DFT results

* bare Cu(100), ordered monolayer of the phosphonic acid C12H27O3P (R-PO(OH)2 → RPO3* + H2, R = dodecyl), 5.26 molecules per nm², 2 per cell: r²SCAN+rVV10 on rev-vdW-DF2 geometries (remark: this kind of calculation missed its lab check; such changes were mostly too negative) change in work function on coating 0.45 eV